First-principles data

* theta-Al2O3, Si_Al–Si_Al center, in its lowest form at each charge: r²SCAN (remark: not checked against measurements) relaxation volume ΔV_rel of the -2 charge state, Fermi energy at the valence band edge 15.7 Å³, relaxation volume of the defect with charge -2, electron chemical potential at the CBM 1.4 Å³, slope of defect formation energy vs. (001) biaxial tensile strain, charge state -2, Fermi level at VBM -182 meV/%, dE_f/dε (uniaxial stress ∥ [100], tensile ε > 0, q = -2, EF = E_VBM) -70 meV/%